DFT results

Formula  Space group  expt.  Method  Formation energy [eV atom⁻¹]
NaOH  P21/c  NaOH (rhombic, Cmcm): formation enthalpy = -1.47 eV/atom (298 K)  r²SCAN+rVV10  -1.47
MgBi4S7  Cm  -  r²SCAN+rVV10  -0.59
Ga3Na3Te2O12  R-3c  -  r²SCAN  -1.65
NaZr8TaC8Bi2  R-3m  -  r²SCAN  -0.85
MnLiTe2  I-42d  -  r²SCAN  -0.61
Cu2SbTe2  Pnma  -  r²SCAN  -0.08
chalcopyrite Ga0.5Al0.5As  -  -  HSE06  -0.53
ZnCo2B2  Cmmm  -  r²SCAN  -0.15
Mg3ScN3  P63/mmc  -  r²SCAN  -1.20
Y23Ir20  P-3m1  -  r²SCAN  -0.84
In2NbTi2N2  R3m  -  r²SCAN  -1.05
Co2(SeO3)F2  Pnma  -  r²SCAN+U  -1.62
Ti4O5  Im-3m  -  r²SCAN  -2.94
InCd8Ag15Si8Se24S8  P1  -  HSEsol  -0.47
Na2InCr2S6  C2/m  -  r²SCAN  -1.03
Mo2CuO6  P-1  -  r²SCAN+U  -1.64